Simulation summary

## alpha-Al2O3 in R-3c, Os on Al's site, charge +1, spin 1, about C1 symmetry, nucleus: Os with 6 O at 1.94 to 2.02 Å, part of the defect and with the most spin
DD-PBE0 on HSE06 geometries results
remark: transition-metal guests' couplings missed their lab check; not fully relaxed; the orbital term is left out, and may be large; the isotropic part lacks core polarization
¹⁸⁹Os hyperfine anisotropy (A∥ − A_iso)/2: 45.6 MHz

## amorphous SiO2 slab carrying 4.1 F atoms per nm² of surface, etch step (*O)SiF3 + CH3F(g) → *OCH3 + SiF4(g) (CH3F breaking the last Si-O back bond; once the site has reacted with 2 HF), four-coordinate Si site, Si-F = 1.56/1.57/1.57 Å and Si-O = 1.60 Å in the initial state, 1.60 Å bond dissociates, 1.45 nm² periodic cell
HSE06-D3(BJ)//r2SCAN+rVV10 results
remark: one edge is a state of the slab's back; one patch of a glass that a learned potential made; one site of one small amorphous model; the surface is metastable, as it has a lower form
lowest unoccupied energy level of the slab relative to vacuum after the reaction step and removal of any gaseous product: -1.92 eV

## unsupported 6-cation-layer (001) slab cleaved from ferroelectric o-ZrO2 (Pca21), c as the polar axis, each termination takes up 3 H2O per cell of area 27 Å², terminations named for their as-cleaved polarity
one-shot HSE06 on r2SCAN+rVV10 orbitals and geometries results
remark: the same calculation in r2SCAN+rVV10 missed its lab check; the film left that phase as it relaxed, and what it became depends on the search; rough, as the bare film leaves this phase
integral adsorption energy per H2O, starting from the uncovered film (negative for exothermic uptake): -0.944 eV

## interstitial O at the Σ5 (310)[001] symmetric tilt grain boundary in fcc Cu, uniaxial tensile strain along the GB normal at 0 K with fixed transverse dimensions, one oxygen atom per 0.20 nm² of GB, bicrystal of 40 sites, 3.6 Å wide at its narrowest, 12 Å between GBs
PBEsol results
remark: not checked against measurements
change in ideal tensile strength (ITS) with respect to the undoped grain boundary: -28.0 %